* Co(CO)2(N2) + NO dissociation channel of the isolated Co(CO)2(NO)(N2) molecule: ωB97M-V//ωB97X-D3(BJ) (remark: not checked against measurements; spin-contaminated) dissociation energy at 0 K 1.64 eV
* m-HfO2, Ru on the Hf site, charge 0, spin 1, about C1 symmetry, nucleus: O with 1 Ru at 1.98 Å and 2 Hf at 2.12 to 2.17 Å, 1.98 Å from the atom with the most spin: r²SCAN on HSE06 geometries electric quadrupole interaction constant eQV_zz/h of O-17 -4.59 MHz, spin-up minus spin-down electron count in the atom's Voronoi cell 0.108 electrons
* O2 adsorbed on Si-terminated IrSi(011) (axes b < a < c): r²SCAN+rVV10//rev-vdW-DF2 (remark: the same calculation in rev-vdW-DF2 missed its lab check on binding energies; some starts fell apart, so it may be short-lived) adsorption free energy in the harmonic approximation at 200 °C and 10 Pa -0.96 eV, adsorption free energy in the harmonic approximation at 300 °C and 10 Pa -0.71 eV, adsorption free energy in the harmonic approximation at 400 °C and 10 Pa -0.47 eV
* SiBr2Cl(a) → SiBr2(a) + Cl(a) on the Si-terminated (10-12) face of TaSi2: optB88-vdW//rev-vdW-DF2 (remark: the same calculation in rev-vdW-DF2 missed its lab check) activation energy from the adsorbed reactant 0.15 eV
* amorphous Al2O3 surface with an F coverage of 7.2 nm⁻², reaction Al* + F* + HCl(g) → AlCl* + HF(g) at a top Al atom (originally bonded to 2 O and 2 F), periodic surface cell, 1.11 nm² in area: RPBE//r²SCAN+rVV10 (remark: not checked against measurements; one patch of a glass that a learned potential made; the surface is metastable, as it has a lower form) reaction energy of ligand uptake 0.29 eV
* Ru monomer at a close-packed step on Rh(100): transition-state theory on r²SCAN+rVV10 with PBEsol's prefactor (remark: this method missed its lab check on barriers; the program warned about an electronic state; functionals disagree on its spin; the slab's magnetism may be an artefact) rate constant k(25 °C) per path for descent of the step by hopping 1.1e-12 s⁻¹, rate constant k(100 °C) per path for descent of the step by hopping 9e-08 s⁻¹, rate constant k(250 °C) per path for descent of the step by hopping 0.036 s⁻¹, rate constant k(400 °C) per path for descent of the step by hopping 46 s⁻¹
* amorphous In-Ga oxide (In:Ga = 1:5), O atom (neighbours Ga at 1.81 Å (which has 4 O), Ga at 1.97 Å (5 O), In at 2.10 Å (5 O); 2.43 Å from the defect) at interstitial H (charge -1; as H on metal; nearest metals Ga at 1.5 Å, Ga at 2.5 Å, In at 2.5 Å, Ga at 3.0 Å and Ga at 3.2 Å): r²SCAN ΔSCF (remark: not checked against measurements; a learned potential made the glass; usually not the lowest form at this charge; includes a lasting rearrangement of the glass; without the cell's charged background, about 0.2 eV higher per unit of positive charge) O 1s XPS binding energy shift vs. the mean over O atoms in the defect-free film -0.66 eV
* dissociative attachment process e + MnBr2 → Br⁻ + MnBr in the gas phase: r²SCAN-D4//ωB97X-D3(BJ) (remark: not checked against measurements) thermochemical threshold E_th(0 K) 0.61 eV